DFT results

formula  symmetry  method  result
HfZrSbP  P-3m1  r2SCAN meta-GGA  atomic volume 21 Å³ per atom
TaNiIrZn  I-4m2  r2SCAN meta-GGA  mean Bader atomic volume of tantalum 12.7 Å³; mean Bader atomic volume of nickel 12.1 Å³; mean Bader atomic volume of iridium 19.5 Å³; mean Bader atomic volume of zinc 11.2 Å³
YW2Si2C  P4/mmm  r2SCAN meta-GGA  calculated band gap with SOC 0.00 eV
Sr2YNi2GaO7  Ima2  r²SCAN+U  rate of change of the band gap with pressure -33.5 meV/GPa; calculated change in band gap per unit volumetric strain 3.92 eV; calculated direct-gap volume deformation potential a_V 2.75 eV; log-log slope of magnetic moment versus volume 0.20; bulk modulus −V(∂P/∂V) 117 GPa
Ag3Sn2Si3P6  I-43m  r²SCAN shifted to the HSE06 gap  static index of refraction (electronic only) 4.39; high-frequency relative permittivity 19.3; refractive index at a wavelength of 589 nm 4.07; direct-transition absorption onset at α = 1 × 10⁴ cm⁻¹ 0.55 eV; calculated offset of the absorption onset above the band gap 0.04 eV; direct-transition absorption onset at α = 10 × 10⁴ cm⁻¹ 0.90 eV
(NH4)2Zn(H2P2O7)2·2H2O  P-1  r²SCAN+rVV10  C11 81.4 GPa; C12 9.5 GPa; C13 7.2 GPa; C22 56.6 GPa; C23 12.1 GPa; C33 59.5 GPa
BaAg6In6  Immm  r2SCAN meta-GGA  5d-projected local density of states at the Fermi level per eV per barium atom 0.67; 4d-projected local density of states at the Fermi level per eV per silver atom 0.046; 5s-projected local density of states at the Fermi level per eV per indium atom 0.068; 5p-projected local density of states at the Fermi level per eV per indium atom 0.35
Fe2Ni2PdPt2  C2/m  r2SCAN meta-GGA  C11 284 GPa; C12 185 GPa; C13 147 GPa; C22 254 GPa; C23 186 GPa; C33 299 GPa
Hf2RhAs  P2_1/m  r2SCAN meta-GGA  As 4p orbital occupancy per atom 3.8; As 4p-band center vs. E_F (occupied states) -4.29 eV
Cs2NaAmI6  Fm-3m  r²SCAN+rVV10 shifted to the HSE06 gap  static index of refraction (electronic only) 1.89; high-frequency relative permittivity 3.59; refractive index at a wavelength of 589 nm 1.88; direct-transition absorption onset at α = 1 × 10⁴ cm⁻¹ 1.84 eV; calculated offset of the absorption onset above the band gap 0.13 eV; direct-transition absorption onset at α = 10 × 10⁴ cm⁻¹ 2.06 eV
Ca4InSn3  Pmm2  r2SCAN meta-GGA  DOS(E_F) (with SOC) 0.23 per eV per atom
CoTeSe  P2_13  r2SCAN meta-GGA  Co 3d orbital occupancy per atom 7.9; Co 3d-band center vs. E_F (occupied states) -2.00 eV; Te 5s orbital occupancy per atom 1.9; Te 5s-band center vs. E_F (occupied states) -12.14 eV; Te 5p orbital occupancy per atom 4.0; Te 5p-band center vs. E_F (occupied states) -4.22 eV
Bi2InO4Br  P4/mmm  r2SCAN meta-GGA  mean Bader atomic volume of bismuth 20.1 Å³; mean Bader atomic volume of indium 11.8 Å³; mean Bader atomic volume of oxygen 12.7 Å³; mean Bader atomic volume of bromine 32.4 Å³
Hf2Zn2Al  P4/mbm  r2SCAN meta-GGA  DOS(E_F) (with SOC) 0.46 per eV per atom; cohesive energy with SOC 4.05 eV per atom
Ca3Pd2Au9  Immm  r2SCAN meta-GGA  DOS(E_F) (with SOC) 0.34 per eV per atom
ordered Sc2Ga0.5Al0.5N  P-6m2  r2SCAN meta-GGA  unscreened Drude plasma energy 4.16 eV; minimum principal-axis bare plasma energy ħω_p,min 1.93 eV; lowest plasmon excitation energy 13.51 eV; opaque-surface solar absorptance α_sol 48 %; visible transmittance T_vis at a film thickness of 10 nm 31 %; hyperbolic window width 0.00 eV